DFT results

r2SCAN+rVV10 gives ZrTiO4 (P-421m) (+1% uniaxial strain along [001]) a hole effective mass (harmonic mean over directions) of 2.110 m₀, an energy difference ΔE with respect to the unstrained lattice of 1.330 meV atom⁻¹ and a longitudinal stress in uniaxial tension (+) or compression (−) of 3.802 GPa.

DFT (PBEsol) gives tetragonal Nb2Pb (No. 139) a frequency of the lowest Γ-point optical mode (negative values denote imaginary frequencies) of 136.8 cm^-1.

OFR2 predicts that cubic ordered Ta0.75Nb0.25Al3 (No. 229) has an electronic DOS in a window of about ±0.4 eV centered on the Fermi energy of 0.532 states/eV per atom.

TASK predicts that CsKNa2Mg4As4 (I4mm) has a calculated energy band gap of 2.8 eV.